DFT results

* WP8O12 [R-3m]: HSE06 calculated lowest direct bandgap 3.44 eV, calculated band gap in the presence of spin-orbit coupling 3.27 eV
* Zn7Ge(SH)12Cl4 [C2]: HSE06 calculated lowest direct bandgap 4.41 eV, calculated band gap in the presence of spin-orbit coupling 4.39 eV